DFT results

r2SCAN+rVV10 gives Rb2GdLuO4 (P2/m) a largest atomic magnetic moment of 6.86 μ_B, a saturation magnetization of 0.00 T and an energy by which FM order is favored over the best competing order of -2 meV per magnetic atom.
r2SCAN predicts that Pt2AgSi (Pnma) (spin polarization neglected) has an enthalpy of formation of -0.42 eV per atom.
r2SCAN predicts that the (0001) surface plane of Hg4Zr9N6 (R-3m) has an E_vac − EF of 4.35 eV.
r2SCAN predicts that Sr5Ge2 (C2/c) has a ρ_calc of 3.64 g/cm³, a decomposition energy ΔEd (compound minus competing phases) of 46 meV/atom, a cohesive energy (E_coh) of 2.90 eV per atom and a DOS at the Fermi level of 0.24 per eV per atom.